Simulation summary

Calculations on hexagonal boron trisulfide (P-6c2, no. 188) with r2SCAN+rVV10 yield a density of 1.81 g/cm³, an energy above competing phases of 31 meV/atom and a cohesive energy of 4.81 eV/atom. In the lab, B2S3 (monoclinic, P21/c) shows a density of 1.93 g/cm³. In the lab, B2S3 (phase not stated) shows a cohesive energy of 4.4 eV per atom (heats of formation).